DFT results

* HfZrO<sub>4</sub> (hafnium zirconate) in Pc: HSE06@PBE computed direct gap E<sub>g</sub>,dir 6.192 eV